Calculated properties

Within DFT (r2SCAN), CdSnSiGeO7 (space group P1) (ε_[010] = -2.4%, uniaxial) is found to have an E_strained − E_unstrained of 3.113 meV atom⁻¹ and a uniaxial stress σ (positive in tension) of -3.153 GPa. A two-dimensional crystal of ScSbSeTe2 (strained +1% along both in-plane axes) was studied in SevenNet-0 (machine-learned potential), where its E_strained − E_unstrained equals 1.077 meV atom⁻¹ and its mean in-plane 2D stress (positive = tensile) equals 0.555 N/m. Within PBE+D3(BJ), NbSnS2Se2 (space group P2/m) ((100) plane strained biaxially by -0.8%) (remark: doubtful) is found to have an E_strained − E_unstrained of 1.093 meV atom⁻¹. ZrSi3O8 (space group Fmm2) ((100) plane strained biaxially by -1.5%) was studied in CHGNet 0.3.0 (machine-learned potential), where its E_strained − E_unstrained equals 3.440 meV atom⁻¹ and its average in-plane stress (σ_xx + σ_yy)/2 (tensile > 0) equals -1.774 GPa. Within PET-MAD-S 1.6 (machine-learned potential), ordered KTa0.5Nb0.5O3 (space group Pm) (-2.25% (001) biaxial strain, out-of-plane dimension fixed) is found to have an E_strained − E_unstrained of 15.17 meV atom⁻¹ and an average in-plane stress (σ_xx + σ_yy)/2 (tensile > 0) of -9.127 GPa. ZrNi4Zn (space group F-43m) ((110) plane strained biaxially by +1.6%) was studied in PET-OMat-S (machine-learned potential), where its E_strained − E_unstrained equals 5.844 meV atom⁻¹ and its average in-plane stress (σ_xx + σ_yy)/2 (tensile > 0) equals 4.425 GPa. Within PBEsol+D3, a two-dimensional crystal of Zn2PBr (-0.75% uniaxial strain along the shortest lattice vector) is found to have an E_strained − E_unstrained of 0.351 meV atom⁻¹ and a uniaxial membrane stress (negative in compression) of -0.444 N/m. sodium peroxide (space group P-62m) ((11-20) plane strained biaxially by -2.4%) was studied in DFT-PBE, where its E_strained − E_unstrained equals 5.618 meV atom⁻¹ and its average in-plane stress (σ_xx + σ_yy)/2 (tensile > 0) equals -2.797 GPa. ordered W0.5Mo0.5O3 (space group P4mm) (+2% (001) biaxial strain, out-of-plane dimension fixed) was studied in DFT-PBE, where its E_strained − E_unstrained equals 15.57 meV atom⁻¹ and its average in-plane stress (σ_xx + σ_yy)/2 (tensile > 0) equals 8.741 GPa. Cs2PtC2 (space group P-3m1) ((10-10) plane strained biaxially by -2.25%) was studied in DFT (r2SCAN), where its E_strained − E_unstrained equals 14.46 meV atom⁻¹ and its average in-plane stress (σ_xx + σ_yy)/2 (tensile > 0) equals -3.382 GPa. Within PET-MAD-S 1.6+D3(BJ) (machine-learned potential), ordered Sc0.75Al0.25N (space group R-3m) ((10-10) plane strained biaxially by +0.75%) is found to have an E_strained − E_unstrained of 1.793 meV atom⁻¹ and an average in-plane stress (σ_xx + σ_yy)/2 (tensile > 0) of 3.641 GPa. ZrPCl (space group P3m1) ((0001) plane strained biaxially by -1.6%) was studied in PET-OMat-S+D3(BJ) (machine-learned potential), where its E_strained − E_unstrained equals 4.474 meV atom⁻¹ and its average in-plane stress (σ_xx + σ_yy)/2 (tensile > 0) equals -2.095 GPa. GaBP2 (space group P3m1) (ε_[0001] = +2%, uniaxial) was studied in vdW-DF-C09, where its E_strained − E_unstrained equals 5.484 meV atom⁻¹ and its uniaxial stress σ (positive in tension) equals 5.400 GPa. Within DFT-PBEsol, TlInN2 (space group P3m1) (+1% biaxial strain in the (10-10) plane) is found to have an E_strained − E_unstrained of 1.648 meV atom⁻¹ and an average in-plane stress (σ_xx + σ_yy)/2 (tensile > 0) of 1.864 GPa. AlB2N3 (space group P63mc) (+1% biaxial strain in the (0001) plane) was studied in PET-MAD-S 1.6 (machine-learned potential), where its E_strained − E_unstrained equals 3.244 meV atom⁻¹ and its average in-plane stress (σ_xx + σ_yy)/2 (tensile > 0) equals 6.875 GPa. Within PET-MAD-S 1.6 (machine-learned potential), zircon-type scandium phosphate (ε_[110] = +1.5%, uniaxial) is found to have an E_strained − E_unstrained of 0.828 meV atom⁻¹ and a uniaxial stress σ (positive in tension) of 1.655 GPa. Within Stillinger-Weber (force field), 8H-zinc sulfide ((0001) plane strained biaxially by +2.4%) is found to have an E_strained − E_unstrained of 6.632 meV atom⁻¹ and an average in-plane stress (σ_xx + σ_yy)/2 (tensile > 0) of 2.324 GPa. Within DFT (LDA), TiSnS4 (space group Pc) (+2.4% (001) biaxial strain, out-of-plane dimension fixed) is found to have an E_strained − E_unstrained of 9.617 meV atom⁻¹ and an average in-plane stress (σ_xx + σ_yy)/2 (tensile > 0) of 3.048 GPa. iron digermanide (space group Fmmm) (+2% (110) biaxial strain, out-of-plane dimension fixed) was studied in CHGNet 0.3.0 (machine-learned potential), where its E_strained − E_unstrained equals 5.939 meV atom⁻¹ and its average in-plane stress (σ_xx + σ_yy)/2 (tensile > 0) equals 3.275 GPa. Within PET-MAD-S 1.6 (machine-learned potential), Mg3Cd3SeTe5 (space group P3m1) ((10-10) plane strained biaxially by +1.2%) is found to have an E_strained − E_unstrained of 1.734 meV atom⁻¹ and an average in-plane stress (σ_xx + σ_yy)/2 (tensile > 0) of 0.680 GPa. Within DFT-PBE, ordered NbAs0.5P0.5 (space group Imm2) (ε_[100] = +0.5%, uniaxial) is found to have an E_strained − E_unstrained of 0.302 meV atom⁻¹ and a uniaxial stress σ (positive in tension) of 1.085 GPa. HfTi3AlN3 (space group P-3m1) (+3.6% uniaxial strain along [0001]) was studied in PET-OMat-S (machine-learned potential), where its E_strained − E_unstrained equals 12.14 meV atom⁻¹ and its uniaxial stress σ (positive in tension) equals 9.020 GPa. Within PET-MAD-S 1.6+D3(BJ) (machine-learned potential), cubic perovskite cesium calcium chloride (+3% (110) biaxial strain, out-of-plane dimension fixed) is found to have an E_strained − E_unstrained of 10.58 meV atom⁻¹ and an average in-plane stress (σ_xx + σ_yy)/2 (tensile > 0) of 1.688 GPa. Within MACE-MPA-0 (machine-learned potential), Ti3CN2 (space group Immm) ((010) plane strained biaxially by -2.4%) is found to have an E_strained − E_unstrained of 25.26 meV atom⁻¹ and an average in-plane stress (σ_xx + σ_yy)/2 (tensile > 0) of -18.54 GPa.